Calculated properties

Formula; System; Theory; Remark; Result
NbOI2-type monolayer of TaOBrI (Br above, I below); optimized from a polar starting geometry; r2SCAN+rVV10; "not checked against measurements; it has no polar well"; "thickness t between the top and bottom planes of atoms 4.43 Å; electrostatic potential step ΔV (upper minus lower vacuum) -0.609 V"
monolayer Ga2S2Se in the α-In2Se3 structure with atomic sequence S–Ga–Se–Ga–S from bottom to top; polar start, lower cation fourfold and upper cation sixfold coordinated, relaxed; r2SCAN+rVV10; not checked against measurements; "thickness t between the top and bottom planes of atoms 6.10 Å; middle anion height relative to the mean metal height, up positive 0.338 Å; perpendicular 2D polarization P⊥ (positive from bottom to top) -12.81 pC/m; electrostatic potential step ΔV (upper minus lower vacuum) -1.446 V"